Compound & Space group & Case & Functional & Remark & -d ln D/d(1/k$_{BT}$) at 300 °C, D being the net-transport (not tracer) diffusivity of Al along a [eV] & lg D of Al parallel to a at 100 °C, mass-transport diffusivity rather than tracer diffusivity, D in cm² s⁻¹ & lg D of Al parallel to a at 300 °C, mass-transport diffusivity rather than tracer diffusivity, D in cm² s⁻¹ & lg D of Al parallel to a at 400 °C, mass-transport diffusivity rather than tracer diffusivity, D in cm² s⁻¹ \\
\hline
orthorhombic Al$_6$Re & #63 & 0.2 at.% excess Re & PBEsol + transition-state theory with r2SCAN vibrations & the same calculation in r2SCAN missed its lab check on diffusion in compounds; a lower path may exist & 1.75 & -26.7 & -18.4 & -16.1 \\